Simulation summary

| Compound | Case | Theory | Average DOS within approximately ±0.2 eV of the Fermi level [states/eV per atom] | Spin polarization around the Fermi energy [%] | Largest single-site spin moment (m_max) [Bohr magnetons] |
|---|---|---|---|---|---|
| PtNi | (110)-oriented slab, film thickness ~8 Å, {100}-oriented with respect to the parent cubic axes | PBE | 1.597 | -46.52 | 0.793 |